First-principles data

transition-state theory on rev-vdW-DF2//r2SCAN+rVV10 (no better than guessing on published processes) predicts that the initial uptake of (cyclopentadienyl)trimethoxohafnium with no inhibitor on clean Cu(111) versus β-Si3N4(0001) with surface densities of 6.0 nm⁻² OH and 6.0 nm⁻² NH (precursor at 10 Pa) (remark: this method missed its lab check on sticking probabilities; first steps on ideal surfaces, not a film's selectivity; the limits are for a further step that takes 1 s or no time; the slab has a lower form; this approach missed its lab check on selectivity) has a lower bound on log₁₀(r_Cu(111)/r_Si3N4) for hydroxylated Si3N4 at 150 °C of -7.4, a lower bound on log₁₀(r_Cu(111)/r_Si3N4) for hydroxylated Si3N4 at 250 °C of -8.1, a lower bound on log₁₀(r_Cu(111)/r_Si3N4) for hydroxylated Si3N4 at 350 °C of -8.3, an upper limit of log10(uptake rate on Cu(111) / uptake rate on hydroxylated Si3N4) at 150 °C of -6.2, an upper limit of log10(uptake rate on Cu(111) / uptake rate on hydroxylated Si3N4) at 250 °C of -5.0 and an upper limit of log10(uptake rate on Cu(111) / uptake rate on hydroxylated Si3N4) at 350 °C of -4.1.